Ta(NH2)I3/ε-TaN(10-11) (N-terminated surface)
functional: rev-vdW-DF2
remark: some starts fell apart, so it may be short-lived
shortest Ta-N distance (adsorbate Ta, surface N): 2.05 Å
shortest bond from adsorbate Ta to surface Ta: 2.59 Å
shortest I-Ta distance (adsorbate I, surface Ta): 2.85 Å
shortest N-Ta distance (adsorbate N, surface Ta): 2.35 Å
maximum Ta-I bond length within the adsorbate: 3.11 Å
intra-adsorbate Ta–N bond length: 2.16 Å